Computed values

We ran r2SCAN on Ir2SnU2 (P4/mbm, no. 127) and found that its Fermi-level density of states g(EF) in the presence of SOC is 1.45 per eV per atom.